{"formula": "Fe7Mn3", "sg": "P3m1", "xc": "SOGGA", "D(E) averaged from about 0.2 eV below to about 0.2 eV above E_F [states/eV per atom]": 1.230}
{"formula": "Al₅AgMoNb", "sg": "Pmm2", "xc": "HSE06", "D(E) averaged from about 0.2 eV below to about 0.2 eV above E_F [states/eV per atom]": 0.245}
{"formula": "La2CoNiCu2Si4", "sg": "P4mm", "case": "+3% biaxial strain in the (110) plane", "xc": "PBEsol", "remark": "doubtful", "D(E) averaged from about 0.2 eV below to about 0.2 eV above E_F [states/eV per atom]": 0.561}
{"formula": "Zn₃Rh₄Sb", "sg": "I4/mmm", "xc": "r2SCAN", "D(E) averaged from about 0.2 eV below to about 0.2 eV above E_F [states/eV per atom]": 0.201}
{"formula": "Ag₃Pt₂", "sg": "R3̄m", "xc": "r2SCAN", "D(E) averaged from about 0.2 eV below to about 0.2 eV above E_F [states/eV per atom]": 0.365}
{"formula": "Al₂CaSb", "sg": "P4/mmm", "xc": "optPBE-vdW", "D(E) averaged from about 0.2 eV below to about 0.2 eV above E_F [states/eV per atom]": 0.485}
{"formula": "2H-tantalum diselenide", "sg": "P6₃/mmc", "case": "-1% uniaxial strain along [11-20]", "xc": "rVV10", "D(E) averaged from about 0.2 eV below to about 0.2 eV above E_F [states/eV per atom]": 0.860, "total energy per atom referenced to zero strain [meV per atom]": 0.902, "uniaxial stress (tension positive) [GPa]": -1.306}
{"formula": "Sn₈Fe", "sg": "P6̄2m", "xc": "AM05", "D(E) averaged from about 0.2 eV below to about 0.2 eV above E_F [states/eV per atom]": 0.640}